Simulation summary

| Compound | Space group | Theory | TiCuAl<sub>2</sub>–TiPtAl<sub>2</sub> mixing energy (P4/mmm endmembers as reference) [meV atom⁻¹] |
|---|---|---|---|
| Ti<sub>2</sub>CuPtAl<sub>4</sub> | P4/mmm | DFT-PBEsol | -28.14 |